Computed values

Within DFT-r2SCAN, MnGa₃ (space group Pnma) is found to have a mean Bader charge on manganese atoms of 0.23 e and a mean Bader charge on gallium atoms of -0.08 e.
Within r2SCAN+U, Li2MnNpCl8 (space group P2/m) is found to have a mean Bader charge on lithium atoms of 0.92 e, a mean Bader charge on manganese atoms of 1.47 e, a mean Bader charge on neptunium atoms of 2.37 e and a mean Bader charge on chlorine atoms of -0.71 e.
Within r2SCAN+U, CuPdRh₂O₆ (space group Cmmm) is found to have a mean Bader charge on copper atoms of 1.20 e, a mean Bader charge on palladium atoms of 1.08 e, a mean Bader charge on rhodium atoms of 1.60 e and a mean Bader charge on oxygen atoms of -0.92 e.
Within DFT-r2SCAN, Ca₃Ni₇B₂ (space group R-3m) is found to have a mean Bader charge on calcium atoms of 1.28 e, a mean Bader charge on nickel atoms of -0.46 e and a mean Bader charge on boron atoms of -0.31 e.